Computed values

r2SCAN predicts that Ba₂Cu₃Si₅ in Ibam has a bulk resistivity times mean free path along the axis where the product is largest of 49.2 ×10⁻¹⁶ Ω m².
r2SCAN predicts that NiIrO₄ in I4₁md has an average on-site plus induced spin moment μ_s per Ni of 1.08 Bohr magnetons.